With r2SCAN+rVV10, we obtain for one K atom on free-standing pristine monolayer 1T-ZrS2 (remark: this method missed its lab check; may not be converged) an energy relative to the free atom (at the transition state for passing through) of 3.32 eV and an energy relative to bulk K (at the transition state for passing through) of 4.24 eV. With r2SCAN+rVV10, we obtain for one Mn atom on free-standing monolayer 1T-PtSe2 with two Se vacancies, one in each face and as close as they can be (remark: this method missed its lab check) an energy relative to the free atom (at the transition state for passing through) of -3.56 eV, an energy relative to bulk Mn (at the transition state for passing through) of -0.11 eV and an energy relative to an adatom on the pristine sheet (at the transition state for passing through) of -1.50 eV. With HSE06+rVV10 on r2SCAN+rVV10 geometries, we obtain for one Mo atom on free-standing monolayer h-BN with a six-atom hole (one ring) whose 6 rim atoms each carry one H (remark: the same calculation in r2SCAN+rVV10 missed its lab check; the top is a crossing of two electronic states) an energy relative to the free atom (at the transition state for passing through) of 0.52 eV and an energy relative to an adatom on the pristine sheet (at the transition state for passing through) of 0.75 eV. With HSE06+rVV10 on r2SCAN+rVV10 geometries, we obtain for W adatom on freestanding 1H-MoS2 (monolayer) with a triple S-column vacancy around one ring (remark: the same calculation in r2SCAN+rVV10 missed its lab check; may not be converged) an energy relative to the free atom (at the transition state for passing through) of -4.77 eV and an energy relative to an adatom on the pristine sheet (at the transition state for passing through) of -2.93 eV. Calculations on 1H-MoS2 monolayer, free-standing, with one top-side S point vacancy and one Ta atom with rev-vdW-DF2 on r2SCAN+rVV10 geometries (remark: the same calculation in r2SCAN+rVV10 missed its lab check) yield an energy relative to the free atom (at the transition state for passing through) of -2.77 eV and an energy relative to an adatom on the pristine sheet (at the transition state for passing through) of 0.39 eV. With RPBE on r2SCAN+rVV10 geometries, we obtain for single Li atom on freestanding pristine monolayer 1T-HfSe2 (remark: the same calculation in r2SCAN+rVV10 missed its lab check; may not be converged) an energy relative to the free atom (at the transition state for passing through) of 0.49 eV. With HSE06+rVV10 on r2SCAN+rVV10 geometries, we obtain for single Cr atom on freestanding 1T-PtSe2 monolayer with one Se vacancy in the top Se layer (remark: the same calculation in r2SCAN+rVV10 missed its lab check) an energy relative to the free atom (at the transition state for passing through) of -1.29 eV and an energy relative to an adatom on the pristine sheet (at the transition state for passing through) of 0.23 eV. Calculations on 1H-NbS2 monolayer, free-standing, with one top-side S point vacancy and one Ga atom with rev-vdW-DF2 (remark: the same calculation in r2SCAN+rVV10 missed its lab check) yield an energy relative to the free atom (at the transition state for passing through) of 0.35 eV, an energy relative to bulk Ga (at the transition state for passing through) of 3.02 eV and an energy relative to an adatom on the pristine sheet (at the transition state for passing through) of 3.78 eV. Calculations on Ir adatom on free-standing 1H-WS2 monolayer with a W monovacancy with r2SCAN+rVV10 (remark: this method missed its lab check; a lower path may be missing) yield an energy relative to the free atom (at the transition state for passing through) of -9.89 eV, an energy relative to bulk Ir (at the transition state for passing through) of -2.31 eV and an energy relative to an adatom on the pristine sheet (at the transition state for passing through) of -7.08 eV. Calculations on a single sulfur atom on a suspended graphene membrane with one carbon atom missing with r2SCAN+rVV10 (remark: r2SCAN+rVV10 missed the one such barrier measured) yield an energy relative to the free atom (at the transition state for passing through) of -4.75 eV. Calculations on one Cr atom on free-standing monolayer 1T-SnS2 with one S vacancy in the upper face with RPBE on r2SCAN+rVV10 geometries (remark: the same calculation in r2SCAN+rVV10 missed its lab check) yield an energy relative to the free atom (at the transition state for passing through) of -2.08 eV and an energy relative to an adatom on the pristine sheet (at the transition state for passing through) of 0.84 eV. Calculations on one Zn atom on free-standing monolayer 1H-MoS2 with a 21.8° tilt boundary of pentagons and heptagons, with S-S bonds with r2SCAN+rVV10 (remark: this method missed its lab check; the saddle is unconfirmed) yield an energy relative to the free atom (at the transition state for passing through) of -0.06 eV, an energy relative to bulk Zn (at the transition state for passing through) of 1.62 eV and an energy relative to an adatom on the pristine sheet (at the transition state for passing through) of 0.13 eV. Calculations on a lone W atom on free-standing graphene with a triangular tetravacancy (central C and its three neighbours missing) singly H-terminated at its 6 rim sites with RPBE on r2SCAN+rVV10 geometries (remark: the same calculation in r2SCAN+rVV10 missed its lab check) yield an energy relative to the free atom (at the transition state for passing through) of -1.24 eV and an energy relative to an adatom on the pristine sheet (at the transition state for passing through) of -1.19 eV. Calculations on single Y atom on freestanding pristine monolayer 1T-SnS2 with r2SCAN+rVV10 (remark: this method missed its lab check; a lower path may be missing; may not be converged) yield an energy relative to the free atom (at the transition state for passing through) of -3.71 eV and an energy relative to bulk Y (at the transition state for passing through) of 0.62 eV. Calculations on a single Pd atom on free-standing 1H-MoS2 monolayer with a double O_S substitution at one S column with rev-vdW-DF2 on r2SCAN+rVV10 geometries (remark: the same calculation in r2SCAN+rVV10 missed its lab check) yield an energy relative to the free atom (at the transition state for passing through) of 2.87 eV and an energy relative to an adatom on the pristine sheet (at the transition state for passing through) of 5.21 eV. With HSE06+rVV10 on r2SCAN+rVV10 geometries, we obtain for Ti adatom on free-standing 1H-MoTe2 monolayer with a Mo monovacancy (remark: the same calculation in r2SCAN+rVV10 missed its lab check; the top is a crossing of two electronic states) an energy relative to the free atom (at the transition state for passing through) of -3.83 eV and an energy relative to an adatom on the pristine sheet (at the transition state for passing through) of -2.00 eV.